Simulation summary

An O atom (of a hydroxyl; neighbours Zn at 2.05 Å (which has 4 O), In at 2.10 Å (5 O), Zn at 2.10 Å (4 O); H at 1.042 Å; 1.04 Å from the defect) at interstitial H (charge +1; as a hydroxyl; nearest metals Zn at 2.5 Å, In at 2.6 Å, Ga at 2.6 Å, Zn at 2.6 Å and Zn at 2.8 Å) in amorphous InGaZnO4 with a low mass density of 4.75 g cm⁻³ was studied in r2SCAN ΔSCF (remark: a learned potential made the glass; includes a lasting rearrangement of the glass; without the cell's charged background, about 0.2 eV higher per unit of positive charge), where its O 1s core-level shift (CLS) from the mean O binding energy in the pristine film equals 0.92 eV.